At the r2SCAN+SOC level, PtAg (space group P4/nmm) shows a theoretical band gap of 0.00 eV.
At the PBEsol level, ScRhPtIn (space group I-4m2, tetragonal) shows a density of states within about 0.2 eV of the Fermi level of 0.284 states/eV per atom, a mean Fermi velocity of 7.093 10⁵ m/s, a shear modulus (Hill average) of 69.30 GPa, a Young's modulus (Hill average) of 182.7 GPa, an elastic constant C11 of 229.1 GPa and an elastic constant C12 of 119.9 GPa.